Within LC-ωPBE-D3(BJ)/SMD//B3LYP-D4, the aqueous cleavage of the Si-O bond of Si(OH)F2-OSiH3 (a cluster model of SiO2) by H3PO4 (3 further explicit waters, etchant at 1 mol/L, associative path) (remark: this method missed its lab check) is found to have a free energy of activation ΔG_act (25 °C, max. rise from reactants or any prior minimum) of 50.7 kJ mol⁻¹ and a log10(k_Eyring/s⁻¹) per bond at 25 °C with 1 mol/L etchant of 3.9. Within RPBE on rescaled rev-vdW-DF2 geometries, a layer of atomic H on the Ir(111) surface (H areal density 10.3 atoms nm⁻²) (remark: the same calculation in rev-vdW-DF2 missed its lab check on pure metals) is found to have a mean adsorption energy per H atom (H taken from gaseous ½ H2, negative if exothermic) of -0.27 eV. V_Al at the fcc Al(110) surface (bigger slab supercell, 160 atomic sites, without reconstruction) was studied in PBEsol (remark: the same calculation in r2SCAN missed its lab check on pure metals' adatoms; this ideal face wouldn't be stable in equilibrium), where its migration energy along [-110] equals 0.57 eV and its migration energy perpendicular to [-110] equals 0.57 eV. one Ne atom on free-standing monolayer 1H-WSe2 with two Se vacancies, one in each face and as close as they can be was studied in r2SCAN+rVV10 (remark: r2SCAN+rVV10 missed its lab check on the few such cases measured; bonds of the sheet break open; new bonds form within the sheet), where its ΔE (free gas → permeation TS) equals 4.75 eV and its energy barrier E_b for crossing the membrane from the physisorption well equals 4.84 eV.